First-principles data

- magnesium cadmium mercury sulfide (Mg₃Cd₂HgS₆) in P3m1: PBEsol electron effective mass 0.17 electron masses
- ordered Cs₀.₅Rb₀.₅S in Imm2: r²SCAN+D3(BJ) electron effective mass 0.69 electron masses
- Ba₂SrTiSn₂O₉ in P-3m1: PBEsol electron effective mass 0.36 electron masses
- Mg₄ZnSe₂Te₃ in R3m: r²SCAN electron effective mass 0.21 electron masses